Relaxed structures from a DFT study of interstitial Ag at the perfect screw dislocation in ZnS (F-43m)

They can include metastable forms and reference structures, such as a clean host or a free molecule. Learned potentials proposed many of the starting structures, and made any amorphous part.

The defect in the dipole's cell (AgS288Zn288, charge +3), relaxed in r2SCAN:
577
Lattice="20.1315 -18.6379 1.9058 19.5898 18.6379 -1.9058 0 0 15.2456" pbc="T T T"
Zn 13.954 9.645 -0.68
Zn 27.181 9.755 -0.748
Zn 24.971 6.648 -0.648
S 24.978 8.976 -0.602
S 13.956 11.975 -0.629
S 22.778 5.85 -0.536
Zn 18.361 6.571 -0.528
S 18.366 8.902 -0.539
Zn 20.559 9.703 -0.513
S 20.553 12.035 -0.399
Zn 16.146 12.765 -0.437
Zn 22.745 12.836 -0.435
S 16.113 15.092 -0.192
S 22.702 15.165 -0.208
Zn 18.293 15.9 -0.139
S 1.887 -0.383 0.165
Zn 37.189 0.35 0.246
Zn 4.065 0.428 0.216
Zn 25.147 -2.653 0.284
S 34.996 -0.463 0.332
Zn 11.913 -2.744 0.399
S 8.471 -0.348 0.41
S 4.033 2.751 0.448
Zn 6.223 3.535 0.623
Zn 32.771 3.472 0.651
S 6.226 5.863 0.672
Zn 29.692 -5.903 0.839
S 32.717 5.801 0.789
S 29.777 -3.57 0.86
S 30.496 2.837 0.909
Zn 8.435 6.599 0.893
Zn 28.287 6.634 1.019
Zn 10.649 9.663 0.98
Zn 9.792 -5.758 1.127
S 10.657 2.676 1.069
S 12.856 5.771 1.125
S 28.286 8.965 1.13
Zn 10.633 0.35 1.164
S 26.084 5.876 1.245
S 15.064 8.873 1.235
S 7.589 -6.548 1.306
Zn 12.865 3.436 1.272
Zn 26.068 3.557 1.305
Zn 15.059 6.542 1.282
Zn 23.866 9.742 1.319
S 9.805 -3.425 1.362
Zn 30.237 0.687 1.409
S 17.285 2.675 1.444
S 19.474 5.809 1.383
Zn 21.665 6.613 1.371
S 21.671 8.944 1.385
Zn 17.259 9.664 1.364
S 23.862 12.074 1.449
S 23.888 2.752 1.464
Zn 19.475 3.48 1.491
S 17.256 11.995 1.462
Zn 19.445 12.798 1.519
Zn 31.864 -2.873 1.598
Zn 5.295 -2.66 1.63
S 15.126 -0.462 1.569
S 28.217 -0.384 1.557
S 21.732 -0.388 1.737
Zn 17.309 0.348 1.657
Zn 23.901 0.434 1.69
S 19.405 15.127 1.744
Zn 21.587 15.938 1.725
S 19.657 -3.512 2.059
Zn 15.248 -2.766 2.075
Zn 21.837 -2.707 2.078
S 5.172 -0.355 2.103
S 38.313 -0.419 2.118
Zn 0.775 0.392 2.09
S 26.277 -3.456 2.233
Zn 19.754 -15.156 2.324
Zn 19.704 -5.841 2.293
S 13.079 -3.555 2.31
Zn 33.857 0.33 2.286
Zn 7.341 0.45 2.318
S 17.56 -15.958 2.37
S 19.745 -12.825 2.436
Zn 21.941 -12.03 2.448
S 21.941 -9.696 2.432
S 17.515 -6.634 2.352
S 24.13 -6.574 2.364
Zn 15.335 -12.073 2.538
Zn 17.525 -8.966 2.455
Zn 24.138 -8.912 2.5
Zn 26.329 -5.804 2.481
Zn 28.465 -2.747 2.51
S 33.838 2.659 2.523
S 7.337 2.767 2.539
S 15.328 -9.744 2.585
Zn 13.101 -5.871 2.557
S 31.685 -0.535 2.576
S 28.565 -9.702 2.689
Zn 31.616 6.604 2.727
S 30.792 -6.645 2.794
S 9.545 5.807 2.827
Zn 10.902 -8.91 2.865
Zn 9.54 3.473 2.932
Zn 29.359 3.598 2.88
S 29.388 5.894 2.926
S 11.757 8.883 2.909
S 10.899 -6.575 2.988
Zn 11.754 6.551 3.012
Zn 13.962 9.633 3.135
Zn 27.18 9.756 3.064
Zn 32.993 -5.909 3.185
Zn 6.472 -5.778 3.242
S 11.804 -0.522 3.216
S 13.971 2.643 3.208
S 27.183 2.776 3.202
S 16.168 5.769 3.202
Zn 24.97 6.65 3.163
S 24.977 8.978 3.209
S 13.97 11.961 3.189
Zn 16.166 3.438 3.329
S 22.777 5.851 3.274
Zn 18.361 6.57 3.282
S 18.368 8.901 3.271
Zn 20.56 9.703 3.297
Zn 8.591 -2.617 3.417
Zn 13.977 0.304 3.427
S 20.588 2.715 3.409
Zn 22.772 3.524 3.366
S 20.556 12.035 3.412
Zn 16.157 12.759 3.375
Zn 22.747 12.837 3.375
S 33.004 -3.583 3.471
S 6.423 -3.442 3.489
Zn 27.119 0.472 3.5
S 18.435 -0.422 3.592
S 24.983 -0.369 3.626
Zn 20.615 0.39 3.62
S 16.133 15.084 3.627
S 22.705 15.166 3.602
Zn 35.171 -2.762 3.651
Zn 18.307 15.901 3.675
Zn 18.541 -2.739 3.941
S 16.364 -3.543 3.998
S 22.952 -3.484 4.014
S 1.89 -0.382 3.972
Zn 4.068 0.43 4.025
Zn 25.13 -2.68 4.088
S 35.008 -0.457 4.133
Zn 37.195 0.355 4.052
S 20.866 -15.919 4.217
S 20.816 -6.605 4.212
Zn 23.008 -5.815 4.249
Zn 11.912 -2.744 4.21
S 8.472 -0.348 4.221
Zn 16.454 -15.186 4.3
Zn 23.056 -15.119 4.263
Zn 18.635 -12.064 4.348
Zn 20.828 -8.939 4.331
Zn 16.404 -5.868 4.254
S 4.034 2.753 4.259
S 16.437 -12.854 4.428
S 23.052 -12.788 4.356
S 18.633 -9.73 4.358
S 25.253 -9.671 4.421
S 27.457 -6.568 4.417
Zn 6.224 3.537 4.434
Zn 25.249 -12.006 4.47
Zn 14.22 -8.972 4.505
S 14.215 -6.644 4.452
S 29.691 -3.474 4.473
Zn 32.729 3.461 4.461
S 6.228 5.865 4.483
Zn 27.459 -8.911 4.567
Zn 29.669 -5.816 4.639
Zn 30.496 0.377 4.639
S 32.711 5.792 4.603
S 12.011 -9.704 4.743
S 30.509 2.701 4.676
Zn 8.437 6.602 4.703
Zn 10.645 9.685 4.779
Zn 9.791 -5.757 4.939
S 10.658 2.674 4.881
S 12.86 5.765 4.942
Zn 28.274 6.659 4.864
Zn 10.634 0.348 4.976
S 15.07 8.864 5.049
S 28.281 8.983 4.952
S 7.588 -6.546 5.118
Zn 12.866 3.431 5.087
Zn 26.06 3.56 5.116
S 26.076 5.881 5.059
Zn 15.062 6.534 5.096
Zn 23.864 9.745 5.13
S 9.804 -3.424 5.173
S 19.472 5.81 5.194
Zn 21.664 6.615 5.181
S 21.67 8.946 5.197
Zn 17.263 9.66 5.177
S 28.33 -0.364 5.323
S 17.283 2.675 5.256
S 23.88 2.753 5.277
Zn 19.472 3.481 5.301
S 17.263 11.99 5.275
S 23.861 12.077 5.262
Zn 19.449 12.797 5.331
Zn 31.81 -2.753 5.35
Zn 5.298 -2.659 5.441
S 15.124 -0.462 5.38
Zn 17.306 0.348 5.467
Zn 23.887 0.433 5.515
Zn 21.594 15.938 5.537
S 21.719 -0.388 5.553
S 19.415 15.125 5.557
S 19.65 -3.514 5.869
Zn 15.244 -2.766 5.884
Zn 21.829 -2.707 5.886
S 5.175 -0.354 5.913
S 38.323 -0.419 5.923
Zn 0.783 0.394 5.899
S 26.272 -3.455 6.036
Zn 19.757 -15.154 6.136
Zn 19.701 -5.843 6.104
S 13.076 -3.555 6.121
Zn 33.876 0.318 6.087
Zn 7.344 0.452 6.129
S 17.564 -15.955 6.184
S 19.746 -12.823 6.247
S 21.942 -9.695 6.243
S 17.513 -6.637 6.164
S 24.131 -6.572 6.175
Zn 28.441 -2.643 6.176
Zn 21.942 -12.029 6.259
Zn 17.522 -8.97 6.267
Zn 24.139 -8.909 6.31
Zn 26.332 -5.797 6.288
S 31.697 -0.527 6.325
S 33.836 2.654 6.326
S 7.339 2.769 6.35
Zn 15.329 -12.081 6.35
S 15.326 -9.75 6.397
Zn 13.101 -5.87 6.369
S 28.567 -9.698 6.499
Zn 31.605 6.593 6.537
S 30.784 -6.617 6.574
Zn 29.387 3.513 6.626
S 9.546 5.81 6.637
Zn 10.902 -8.906 6.68
Zn 9.541 3.475 6.743
S 29.395 5.839 6.719
S 11.752 8.895 6.711
S 10.899 -6.573 6.801
Zn 11.752 6.561 6.82
Zn 13.962 9.631 6.94
Zn 27.177 9.764 6.885
Zn 32.988 -5.9 6.982
S 11.804 -0.522 7.029
S 13.972 2.642 7.023
S 27.188 2.775 6.997
S 16.169 5.768 7.018
Zn 24.963 6.657 6.974
S 24.974 8.985 7.022
S 13.97 11.957 6.983
Zn 6.471 -5.777 7.055
Zn 16.167 3.437 7.143
S 22.772 5.855 7.086
Zn 18.363 6.569 7.096
S 18.368 8.9 7.087
Zn 20.561 9.703 7.111
S 32.98 -3.58 7.217
Zn 8.591 -2.616 7.231
Zn 13.978 0.303 7.241
Zn 27.185 0.46 7.212
S 20.583 2.717 7.221
Zn 22.767 3.529 7.176
S 20.555 12.035 7.227
Zn 16.156 12.757 7.183
Zn 22.746 12.837 7.189
S 6.422 -3.44 7.302
Zn 35.15 -2.771 7.448
S 18.428 -0.422 7.404
S 25.02 -0.356 7.422
Zn 20.605 0.393 7.433
S 16.132 15.083 7.423
S 22.704 15.167 7.418
Zn 18.307 15.899 7.481
Zn 18.528 -2.74 7.747
S 16.355 -3.547 7.808
S 22.949 -3.479 7.82
S 1.897 -0.381 7.781
Zn 4.074 0.431 7.836
Zn 25.125 -2.665 7.876
S 35.027 -0.464 7.931
Zn 37.208 0.355 7.856
S 20.869 -15.918 8.029
S 20.816 -6.604 8.022
Zn 11.913 -2.743 8.023
S 8.472 -0.347 8.033
Zn 16.446 -15.188 8.11
Zn 23.059 -15.118 8.074
Zn 20.828 -8.939 8.142
Zn 16.4 -5.872 8.065
Zn 23.007 -5.811 8.056
S 4.037 2.754 8.07
S 16.437 -12.856 8.239
S 23.053 -12.787 8.167
Zn 18.634 -12.065 8.16
S 18.633 -9.73 8.17
S 25.254 -9.67 8.231
S 27.456 -6.565 8.225
S 29.688 -3.457 8.157
Zn 6.226 3.538 8.245
Zn 25.251 -12.004 8.281
Zn 14.215 -8.978 8.316
S 14.212 -6.649 8.263
Zn 30.511 0.377 8.307
Zn 32.732 3.456 8.263
S 6.229 5.866 8.294
Zn 27.46 -8.908 8.376
Zn 29.664 -5.797 8.422
S 32.712 5.789 8.411
S 30.515 2.696 8.468
Zn 8.438 6.603 8.514
S 12.007 -9.713 8.554
Zn 10.641 9.697 8.583
S 10.658 2.677 8.693
Zn 28.287 6.635 8.653
Zn 9.792 -5.756 8.752
Zn 10.634 0.35 8.788
S 12.858 5.77 8.751
S 28.285 8.966 8.757
S 7.587 -6.54 8.933
Zn 12.866 3.436 8.897
Zn 26.063 3.569 8.898
S 26.078 5.888 8.862
Zn 15.061 6.54 8.908
S 15.065 8.871 8.862
Zn 23.864 9.744 8.945
S 9.805 -3.423 8.986
S 19.473 5.81 9.009
Zn 21.664 6.615 8.996
S 21.67 8.945 9.011
Zn 17.26 9.663 8.99
Zn 31.806 -2.76 9.095
S 28.342 -0.344 9.107
S 17.285 2.675 9.07
S 23.883 2.758 9.082
Zn 19.473 3.481 9.117
S 17.255 11.994 9.089
S 23.861 12.076 9.075
Zn 19.443 12.798 9.144
S 15.125 -0.463 9.195
Zn 5.297 -2.659 9.255
Zn 17.307 0.347 9.283
Zn 23.895 0.438 9.298
S 21.725 -0.383 9.357
S 19.403 15.127 9.373
Zn 21.585 15.938 9.351
S 19.633 -3.517 9.675
Zn 15.247 -2.768 9.7
Zn 21.803 -2.703 9.676
S 5.173 -0.353 9.727
S 38.338 -0.419 9.725
Zn 0.794 0.395 9.707
S 26.267 -3.45 9.829
Zn 28.435 -2.625 9.84
Zn 19.757 -15.154 9.947
Zn 19.698 -5.845 9.914
S 13.078 -3.556 9.934
Zn 33.892 0.318 9.87
Zn 7.342 0.452 9.942
S 17.565 -15.956 9.993
S 17.51 -6.638 9.975
S 24.129 -6.571 9.984
S 31.712 -0.525 10.009
S 19.747 -12.823 10.058
Zn 21.942 -12.029 10.07
S 21.942 -9.694 10.054
Zn 17.52 -8.971 10.077
Zn 24.14 -8.909 10.12
Zn 26.327 -5.796 10.09
S 33.838 2.653 10.134
Zn 15.328 -12.082 10.161
S 15.324 -9.751 10.208
Zn 13.1 -5.872 10.181
S 7.339 2.769 10.162
S 28.566 -9.698 10.308
Zn 31.61 6.593 10.343
S 30.772 -6.603 10.372
Zn 29.403 3.513 10.415
S 9.546 5.812 10.448
Zn 10.901 -8.911 10.49
S 29.401 5.838 10.524
S 11.749 8.902 10.516
S 10.899 -6.576 10.612
Zn 9.541 3.477 10.555
Zn 11.751 6.567 10.629
Zn 27.181 9.754 10.69
Zn 32.988 -5.925 10.778
S 11.804 -0.521 10.84
S 13.972 2.644 10.833
S 27.187 2.815 10.793
S 16.168 5.771 10.829
Zn 24.97 6.65 10.786
S 24.977 8.979 10.833
Zn 13.957 9.642 10.754
S 13.956 11.971 10.803
Zn 6.47 -5.775 10.87
Zn 27.152 0.519 10.929
S 22.777 5.852 10.899
Zn 18.362 6.571 10.908
S 18.366 8.902 10.898
Zn 20.559 9.704 10.923
S 32.993 -3.606 10.962
Zn 8.591 -2.616 11.043
S 20.59 2.715 11.034
Zn 16.166 3.439 10.955
Zn 22.774 3.526 10.986
S 20.553 12.035 11.038
Zn 16.146 12.763 10.995
Zn 22.744 12.837 11.001
S 6.422 -3.44 11.115
Zn 13.977 0.305 11.053
Zn 35.16 -2.773 11.245
S 18.436 -0.422 11.218
S 25.017 -0.351 11.219
Zn 20.615 0.39 11.245
S 16.11 15.089 11.242
S 22.701 15.166 11.229
Zn 18.289 15.901 11.297
S 16.362 -3.545 11.623
S 22.899 -3.491 11.614
Zn 18.539 -2.74 11.568
Zn 25.042 -2.667 11.625
S 1.889 -0.381 11.6
S 35.057 -0.461 11.709
Zn 4.067 0.43 11.65
Zn 37.233 0.358 11.653
S 20.871 -15.917 11.84
S 20.81 -6.609 11.833
Zn 11.913 -2.744 11.834
S 8.472 -0.347 11.845
Zn 16.448 -15.189 11.92
Zn 23.06 -15.117 11.885
Zn 16.402 -5.87 11.878
Zn 23.002 -5.823 11.866
S 29.696 -3.449 11.907
S 4.035 2.753 11.882
S 16.436 -12.856 12.05
S 23.054 -12.787 11.978
Zn 18.633 -12.065 11.97
S 18.631 -9.732 11.981
S 25.253 -9.67 12.043
Zn 20.825 -8.942 11.953
S 27.452 -6.569 12.028
Zn 30.601 0.387 11.976
Zn 25.251 -12.005 12.092
Zn 14.217 -8.977 12.127
S 14.213 -6.648 12.074
Zn 6.225 3.537 12.057
Zn 32.737 3.46 12.069
S 6.229 5.866 12.106
Zn 27.46 -8.915 12.187
Zn 29.647 -5.789 12.224
S 32.714 5.79 12.222
S 30.52 2.69 12.272
Zn 8.437 6.605 12.326
S 12.009 -9.713 12.364
Zn 10.642 9.7 12.389
S 10.658 2.677 12.503
Zn 28.291 6.631 12.459
Zn 9.792 -5.758 12.563
Zn 10.633 0.351 12.599
S 12.857 5.773 12.56
S 28.287 8.961 12.567
S 7.589 -6.548 12.743
Zn 12.865 3.438 12.707
Zn 26.067 3.559 12.721
S 26.083 5.879 12.678
Zn 15.059 6.544 12.718
S 15.062 8.875 12.673
S 9.805 -3.425 12.797
Zn 31.919 -2.786 12.836
S 19.474 5.81 12.819
Zn 21.666 6.614 12.807
S 21.671 8.944 12.821
Zn 17.257 9.666 12.8
Zn 23.865 9.742 12.755
S 28.328 -0.221 12.872
S 17.286 2.675 12.88
S 23.889 2.753 12.896
Zn 19.475 3.481 12.927
S 17.251 11.997 12.899
S 23.862 12.074 12.885
S 15.127 -0.462 13.005
Zn 19.44 12.799 12.955
Zn 5.294 -2.659 13.067
Zn 28.075 -2.487 13.086
Zn 17.309 0.348 13.093
Zn 23.904 0.434 13.11
S 21.736 -0.388 13.172
S 19.4 15.127 13.181
Zn 21.582 15.937 13.161
S 19.654 -3.513 13.496
Zn 15.248 -2.767 13.511
Zn 21.833 -2.705 13.519
S 5.172 -0.354 13.539
Zn 0.775 0.391 13.527
S 26.151 -3.48 13.599
S 31.844 -0.592 13.594
S 38.312 -0.418 13.553
Zn 19.701 -5.842 13.728
S 13.079 -3.556 13.745
Zn 33.984 0.327 13.669
S 17.567 -15.953 13.804
Zn 19.759 -15.152 13.758
S 17.513 -6.636 13.787
S 24.125 -6.577 13.797
Zn 7.341 0.451 13.753
S 19.747 -12.822 13.869
Zn 21.942 -12.03 13.882
S 21.939 -9.696 13.866
Zn 17.522 -8.969 13.889
Zn 24.136 -8.915 13.933
Zn 26.335 -5.835 13.902
S 33.837 2.654 13.945
Zn 15.33 -12.08 13.971
S 15.326 -9.749 14.019
Zn 13.101 -5.871 13.992
S 7.338 2.768 13.973
S 28.566 -9.695 14.122
S 30.771 -6.596 14.174
Zn 29.384 3.495 14.213
Zn 31.609 6.592 14.153
Zn 10.902 -8.911 14.3
S 9.545 5.811 14.26
S 29.401 5.826 14.333
S 11.746 8.903 14.328
S 10.9 -6.577 14.423
Zn 9.54 3.476 14.366
Zn 11.751 6.567 14.439
Zn 32.982 -5.887 14.603
S 13.971 2.644 14.643
S 27.19 2.788 14.624
S 16.167 5.771 14.638
Zn 6.471 -5.779 14.678
S 11.804 -0.521 14.651
S 32.959 -3.574 14.838
Zn 27.148 0.495 14.837
S 20.591 2.715 14.844
Zn 16.166 3.44 14.764
Zn 22.775 3.524 14.799
S 6.422 -3.442 14.925
Zn 8.591 -2.617 14.853
Ag 29.93 -1.422 14.888
Zn 13.978 0.305 14.862
S 18.437 -0.422 15.027
S 25.016 -0.359 15.041
Zn 35.127 -2.774 15.072
Zn 20.617 0.39 15.055
S 16.364 -3.544 15.434
S 22.968 -3.477 15.45
Zn 18.54 -2.739 15.379
S 20.819 -6.602 15.646
S 20.867 -15.92 15.652
Zn 16.45 -15.183 15.73
Zn 23.057 -15.12 15.697
Zn 16.402 -5.87 15.689
Zn 23.011 -5.811 15.684
S 23.052 -12.789 15.79
Zn 18.636 -12.062 15.782
S 18.634 -9.728 15.792
Zn 20.829 -8.937 15.765
S 16.438 -12.852 15.861
Zn 25.249 -12.008 15.904
S 25.25 -9.674 15.855
Zn 14.216 -8.976 15.938
S 14.214 -6.648 15.886
S 27.456 -6.569 15.852
Zn 27.455 -8.916 16.002
S 12.008 -9.714 16.176
